Calculations on Ni replacing Cu in Y2PdCuAl4 intermetallic [Amm2, no. 38] (substituted fraction x = 1/4) with r2SCAN meta-GGA yield a D(E) averaged from about 0.4 eV below to about 0.4 eV above EF of 0.324 states/eV per atom. Calculations on a neutral vacancy on the Np sublattice in NpAsSe [P4/nmm, no. 129] (24-atom supercell, elemental reference states) with SOGGA (remark: doubtful: it includes the strain energy of another functional's geometry) yield a defect formation energy of 2.5 eV. With vdW-DF-C09, we obtain for the (100) face of YPt2Cu2 intermetallic [I4/mmm, no. 139] (3.7 Å thin film) (remark: doubtful: it includes the strain energy of another functional's geometry) a surface energy of 1.9 J/m^2. With PET-OMAD-S (machine-learned potential), we obtain for the indium gallium aluminum arsenide In5GaAl3As9 [P1, no. 1] (dopants on mutually distant sites) a pair interaction energy (negative = attractive) of -0.017 eV. With r2SCAN+rVV10, we obtain for ordered In0.8Al0.2Sb(100) [I-4m2, no. 119] (9.1 Å thin film) an ionisation energy of 4.8 eV. Calculations on the (010) face of thallium iron bromide TlFeBr3 [Pnma, no. 62] (5.7 Å thin film) with HISS yield an ionisation energy of 6.9 eV. Calculations on a neutral C interstitial defect in titanium copper germanide TiCu2Ge [P4/mmm, no. 123] (calculated in a cell of 32 atoms) with HSE06 hybrid DFT yield a D(E) averaged from about 0.4 eV below to about 0.4 eV above EF of 0.337 states/eV per atom. Calculations on a neutral O vacancy in SrSbAsO6 [P312] (27-atom cell, from the pure elements) with r2SCAN meta-GGA yield a defect formation energy of 3.6 eV.